DFT results

HfTi₃Zn₂ (P3̄m1) / DFT-r2SCAN / density of states within about 0.2 eV of the Fermi level: 0.577 states/eV per atom / spin polarisation near the Fermi level: 0.72 % / largest spin moment on one atom: 1.149 μB
BAlNAs (R3m) / DFT-HSE06 / density of states within about 0.2 eV of the Fermi level: 0.134 states/eV per atom
Ti₄VIr₃ (I4/mmm) / HISS / density of states within about 0.2 eV of the Fermi level: 0.158 states/eV per atom
V₂WTi (Fm3̄m), under 3 GPa / DFT-r2SCAN / density of states within about 0.2 eV of the Fermi level: 1.635 states/eV per atom / mean Fermi velocity: 3.848 10⁵ m/s
Mo3IrPt2 (P4/mmm) / rev-vdW-DF2 / density of states within about 0.2 eV of the Fermi level: 0.826 states/eV per atom
SrScSb (I4/mmm) / SG4 / density of states within about 0.2 eV of the Fermi level: 1.302 states/eV per atom / shear modulus (Hill average): 28.21 GPa / Young's modulus (Hill average): 70.51 GPa / elastic constant C11: 82.23 GPa / elastic constant C12: 33.48 GPa / elastic constant C13: 25.74 GPa
Zr2S3Te (P3m1) / HSE12s / density of states within about 0.2 eV of the Fermi level: 0.162 states/eV per atom
Zr₅In₃ (Cmmm) / HSE12s / density of states within about 0.2 eV of the Fermi level: 0.669 states/eV per atom
ZrPtGa (P6₃/mmc) / r2SCAN+SOC / density of states within about 0.2 eV of the Fermi level: 0.530 states/eV per atom
BaMgYWO₆ (Cm) / DFT-PBEsol / density of states within about 0.2 eV of the Fermi level: 0.540 states/eV per atom / shear modulus (Hill average): 64.31 GPa / Young's modulus (Hill average): 168.2 GPa / Poisson's ratio (Hill average): 0.308 / longitudinal speed of sound in a polycrystal: 5.870 km/s / transverse speed of sound in a polycrystal: 3.094 km/s
Ti₂WNi (Fm3̄m) / HSEsol+SOC / density of states within about 0.2 eV of the Fermi level: 0.306 states/eV per atom / mean Fermi velocity: 3.553 10⁵ m/s / shear modulus (Hill average): 91.86 GPa / Young's modulus (Hill average): 238.8 GPa / elastic constant C11: 340.4 GPa / elastic constant C12: 128.2 GPa
MgZrCd (P4/nmm) / AM05 / density of states within about 0.2 eV of the Fermi level: 0.569 states/eV per atom
NiIn₂ (P4/mmm) / DFT-HSE06 / density of states within about 0.2 eV of the Fermi level: 0.354 states/eV per atom / mean Fermi velocity: 10.29 10⁵ m/s
ScZrCuZn (P4mm) / optB86b-vdW / density of states within about 0.2 eV of the Fermi level: 1.110 states/eV per atom / mean Fermi velocity: 1.970 10⁵ m/s / spin polarisation near the Fermi level: 1.17 % / largest spin moment on one atom: 0.189 μB
GaSb₄P₂As₃ (Imm2) / r2SCAN+rVV10 / density of states within about 0.2 eV of the Fermi level: 0.310 states/eV per atom
FeTe (Fm-3m) / AM05 (remark: not the ground state) / density of states within about 0.2 eV of the Fermi level: 2.210 states/eV per atom / mean Fermi velocity: 2.147 10⁵ m/s / spin polarisation near the Fermi level: -78.81 % / largest spin moment on one atom: 2.802 μB; vs experimental value: FeTe (P4/nmm): ordered moment = 2.3 μB (for Fe, approximate)